With r2SCAN+U+rVV10, we obtain for CdCl9Mn2Tl3 (space group P-3m1, trigonal) a m_e* (DOS) of 0.39 m_0, an effective density of states for electrons at T = 300 K of 6.1e+18 per cm³, an energy of the next same-spin conduction band above the lowest conduction band of 0.78 eV, an effective hole mass of 4.7 m_0, a m*_DOS,h of 13 m_0 and an effective density of states at the valence band edge at 300 K of 1.1e+21 per cm³.
Calculations on Ag2Mg6Pd (space group P-3m1, trigonal) with DFT (r2SCAN) yield a plasma frequency ω_p of 7.25 eV, a root-mean-square Fermi velocity of 11.4 ×10⁵ m/s, an electrical resistivity times electron MFP of 10.9 ×10⁻¹⁶ Ω m², a plasma frequency along the direction where it is lowest of 6.88 eV, a max. plasma freq. of 7.42 eV and a ρλ product along the best axis of 10.5 ×10⁻¹⁶ Ω m².
Calculations on LiSe2Y (space group R-3m, rhombohedral) with DFT (r2SCAN) yield an average net Bader charge per Li atom of 0.91 e, an average net Bader charge per Y atom of 1.96 e and an average net Bader charge per Se atom of -1.44 e.
Calculations on NiCoTe4 (space group C2/m) with r2SCAN+rVV10 (remark: metallic, and in good metals electrons carry most of the heat) yield a ratio of bulk to shear moduli (K/G) of 2.23, a longitudinal elastic wave velocity (v_l) of 3.25 km s⁻¹, a speed of sound (transverse waves) of 1.72 km s⁻¹, an average sound velocity of 1.93 km s⁻¹, a Debye temperature (Θ_D) of 203 K and an amorphous limit of the lattice thermal conductivity of 0.47 W m-1 K-1.
With DFT (r2SCAN), we obtain for HfPd5In2 (space group I4/mmm) a ⟨ε_2^inter⟩ (800–2500 nm) of 25.
With DFT (r2SCAN), we obtain for VNi12Sb3 (space group P4/mmm) a formation enthalpy of -0.1 eV/atom.
Calculations on Hf2PZr (space group Cmcm, orthorhombic) with DFT (r2SCAN) yield an ε_2 at 3 eV excluding the intraband (Drude) term of 16 and an ε_2 at 5 eV excluding the intraband (Drude) term of 10.
With r2SCAN+U, we obtain for Cl6PuRbTl (space group Cc, monoclinic) a Rb 4p PDOS per atom integrated over occupied states of 6.0, a centre of gravity of the occupied Rb 4p states with respect to the top of the valence band of -8.81 eV, a Tl 6s PDOS per atom integrated over occupied states of 2.0, a centre of gravity of the occupied Tl 6s states with respect to the top of the valence band of -2.70 eV, a Tl 6p PDOS per atom integrated over occupied states of 0.6 and a Pu 6d PDOS per atom integrated over occupied states of 2.3.